At the PBEsol level, niobium gallium carbide MAX phase in P63/mmc (+1.6% axial strain in the [11-20] direction) shows a cell volume per atom of 14.3 Å³/atom.
At the r2SCAN level, zinc gallate spinel (uniaxial ε_[001] = +1.6%, ε⊥ = 0) shows an energy difference ΔE with respect to the unstrained lattice of 2.100 meV per atom and a longitudinal stress in uniaxial tension (+) or compression (−) of 4.237 GPa.
According to r2SCAN, HfZn3Ga3 in R-3m (-1.5% biaxial strain in the (0001) plane) has a cell volume per atom of 17.3 Å³/atom.
According to HSE06, cubic Ca3GeO5 in P-43m (at the lattice parameters of Sr3GeO5) (remark: doubtful) has a hole eff. mass (directional harmonic avg.) of 2.548 m_0.
At the LAK level, tetragonal CaMnSb2 in P4/nmm shows a maximum site-projected spin moment of 4.115 μ_B.
At the optB86b-vdW+U level, Sr2NiReO6 in Fm-3m shows an electronic density of states near the Fermi level (within about 0.2 eV) of 0.417 states/eV per atom, a spin polarization ratio near the Fermi energy of 89.53 % and a maximum site-projected spin moment of 1.839 μ_B.
According to PET-OMat-S (machine-learned potential), tetragonal Ta2Mo2AgCu3 in P4mm has an arithmetic mean of the Voigt and Reuss shear moduli of 51.82 GPa, an E_VRH of 140.3 GPa, an elastic stiffness c11 of 217.3 GPa, an elastic stiffness c12 of 177.2 GPa, an elastic stiffness c13 of 97.10 GPa and an elastic stiffness c33 of 262.5 GPa.
At the PBEsol level, Y2CuAgSe4 in C2/m (C2/m order with 100% unlike pairs) shows a hole eff. mass (directional harmonic avg.) of 0.328 m_0 and an energy difference ΔE with respect to the Pm ordered configuration of 2.163 meV per atom.
At the mBEEF level, Mn5Fe2Ni7 in P4/mmm (remark: doubtful: it includes the strain energy of another functional's geometry) shows a formation energy of -0.18 eV atom⁻¹.
At the PBEsol level, hexagonal Mn2Rh3Ge in P63/mmc (at the lattice parameters of Mn2Co3Ge) shows a net magnetization of 1.15 μB per atom.
At the PBEsol level, monoclinic Pt2PSb2Cl in P21 (at the lattice parameters of Pd2PSb2Cl) shows an electronic density of states near the Fermi level (within about 0.4 eV) of 0.221 states/eV per atom.
According to r2SCAN, Cu2CdGeTe4 in I-42m (+4.5% shear strain between [110] and [001]) has a mean nearest-neighbour distance of 2.605 Å, a shortest Cd–neighbor distance in the first coordination shell of 2.833 Å and a largest Cd–ligand distance in the first coordination shell of 2.849 Å.